| crystal | method | formation energy per atom [eV atom⁻¹] | observed |
|---|---|---|---|
| 1T-stannic sulfide | PET-MAD-S 1.6+D3(BJ) (machine-learned potential) | -0.60 | formation enthalpy -167 kJ/mol (298 K) |